DFT results

- single N atom inserted into amorphous TaC, single configuration, highest saddle point along the easiest infinite (percolating) pathway, C/Ta/Ta/Ta neighbours at 1.46/1.93/1.96/2.46 Å, no zero-point correction: PBEsol on rescaled r2SCAN geometries (remark: not checked against measurements; for H in metallic glasses such barriers are mostly above the measured ones; a learned potential made the glass) permeation activation energy EP per atom with respect to N₂ gas 1.77 eV
- single S atom inserted into amorphous Ru₅₀Ta₅₀, in one cell, at the highest saddle of the easiest endless path, with nearby atoms Ru 2.30, Ta 2.32, Ta 2.34, Ta 2.41, Ru 2.64, Ta 2.66, Ta 2.89 Å away, without zero-point energy: DFT-r2SCAN (remark: not checked against measurements; for H in metallic glasses such barriers are mostly above the measured ones; a learned potential made the glass) activation energy of permeability (per atom, from triplet-state S₂ gas) 0.49 eV, diffusion activation energy 2.15 eV
- single O atom inserted into amorphous Ni₅₅W₄₅, in one cell, at the highest saddle of the easiest endless path, with nearby atoms W 1.99, W 2.00, W 2.03, Ni 2.28, W 2.39 Å away, without zero-point energy: RPBE on rescaled r2SCAN geometries (remark: not checked against measurements; for H in metallic glasses such barriers are mostly above the measured ones; a learned potential made the glass) activation energy of permeability (per atom, from triplet-state O₂ gas) 0.01 eV, diffusion activation energy 1.76 eV
- single Cl atom inserted into amorphous W₂C, in one cell, at the highest saddle of the easiest endless path, with nearby atoms W 2.26, W 2.32, W 2.36, W 2.43, C 2.58 Å away, without zero-point energy: RPBE on rescaled r2SCAN geometries (remark: not checked against measurements; the glass itself settled at a saddle, which makes this unsure; for H in metallic glasses such barriers are mostly above the measured ones; a learned potential made the glass) permeation activation energy EP per atom with respect to Cl₂ gas 6.08 eV
- single F atom inserted into amorphous W₂C, without zero-point correction, top of the lowest-barrier long-range migration path in one cell, tungsten neighbors at 1.98, 2.07 and 2.11 Å: PBEsol on rescaled r2SCAN geometries (remark: not checked against measurements; the search's rougher settings may have chosen the wrong site or path; the chain of hops may not join up in DFT; for H in metallic glasses such barriers are mostly above the measured ones; a learned potential made the glass) permeation activation energy EP per atom with respect to F₂ gas 1.15 eV
- an extra B atom in amorphous Ti37Al27C36, in one cell, at the highest saddle of the easiest endless path, with nearby atoms Al 2.15, Ti 2.21, Al 2.28, Ti 2.29 Å away, without zero-point energy: PBEsol on rescaled r2SCAN geometries (remark: not checked against measurements; for H in metallic glasses such barriers are mostly above the measured ones; a learned potential made the glass) apparent activation energy of permeation per atom, α-rhombohedral B reference 1.28 eV, diffusion activation energy 2.29 eV